HSE06 gives a Cd substitutional on C in 3C-silicon carbide (F-43m) (remark: a further charge may be stable) a highest stable charge q of 4 e and a lowest stable charge state of 0.00 e.
r2SCAN predicts that wurtzite Al$_{0.67}$Sc$_{0.33}$N doped with 16.7% Ga on the cation sites ((0001) film, biaxial strain ε = +3%, one quasi-random cation arrangement in an Al$_{24}$Sc$_{16}$Ga$_{8}$N$_{48}$ cell) (remark: not checked against measurements) has a cell length a of 3.371 Å and a lattice parameter c of 4.871 Å.
ωB97M-V//ωB97X-D3(BJ) gives gaseous Mo(PMe3)2⁻ (sextet, anion of: bis(trimethylphosphine)molybdenum) (remark: a ground state's spin is unsure; more diffuse functions might bind the anion more; the ion is at best metastable) a quartet-state electronic energy with respect to the sextet state of 0.19 eV.
optB88-vdW//rev-vdW-DF2 predicts that NH3 adsorbed on Ru(10-15) precovered with 5.9 C2H5 per nm² (1.35 nm² cell) (remark: the same calculation in rev-vdW-DF2 missed its lab check on clean surfaces; the layer has a lower arrangement that the search missed; the search may have missed a lower arrangement of the layer) has an energy of adsorption (negative = exothermic) of -0.79 eV and a change in E$_{ads}$ with respect to the pristine surface (positive = less strongly bound) of 0.54 eV.
r²SCAN+rVV10 predicts that a shorted capacitor of polar (Pca21) Hf0.5Zr0.5O2 (001) between W(110) electrodes (8 cation planes thick, ordered alloy, at +1% biaxial strain, bcc W strained to fit the film, abrupt single-domain model, polarization counted from cubic fluorite, at the interface that the polarization points away from) (remark: not checked against measurements) has an areal density of O(film)–W(electrode) contacts of 18.6 per nm², a closest O(film)···W(electrode) contact of 2.06 Å, a mean contact distance between the film's oxygen and the electrode's tungsten atoms of 2.17 Å, an areal density of Hf(film)–W(electrode) contacts of 14.8 per nm², a closest Hf(film)···W(electrode) contact of 2.94 Å and a mean contact distance between the film's hafnium and the electrode's tungsten atoms of 3.52 Å.
RPBE ΔSCF on r²SCAN+rVV10 geometries gives a C atom (bonded to 2 H, C and Al, and to Cu of the surface) of intact adsorbed AlEt3 on clean (111) surface of copper (adsorption density 1.14 nm⁻²) (remark: not checked against measurements) a core-level C 1s binding-energy shift (relative to C bonded to 2 H, C and Al in gaseous AlEt3, after adding the adsorbate-free surface's work function) of -1.05 eV.
transition-state theory on r²SCAN+rVV10 predicts that the reaction O-H* + SiMe3(NMe2) → O-SiMe3* + HNMe2 (SiMe3(NMe2) = (dimethylamino)trimethylsilane) on Si0.5Ge0.5(100), with OH on each dimer's Si and H on its Ge, on alternate sides of the row (1.22 nm² surface unit cell, gas-phase pressure of 10 Pa) (remark: this method missed its lab check on sticking probabilities; one random arrangement of the alloy) has an activation energy for reaction out of the adsorbed state from the Arrhenius equation at 250 °C of 0.55 eV, a log10 of the attempt frequency for reaction from the adsorbed state in s⁻¹ at 250 °C of 11.7, a lg(k/s⁻¹) for the reaction starting from the adsorbed state, 250 °C of 6.3, a log10 of the rate constant of the reverse reaction in s⁻¹ at 250 °C of 1.2 and a lg of the reactive collision probability at the surface at 250 °C of -4.3.
PBEsol gives an interstitial Nb atom in cobalt disilicide (CoSi$_{2}$) (Fm-3m) (remark: not checked against measurements) a relative formation energy of Nb (most stable site = 0) under extreme Co-rich conditions, at which a native defect forms at no energy cost of 0.00 eV, a relative formation energy of Nb (most stable site = 0) under extreme Si-rich conditions, at which a native defect forms at no energy cost of 0.00 eV and a formation energy above that of the most favorable Nb site, for chemical potentials at the middle of their allowed range of 0.00 eV.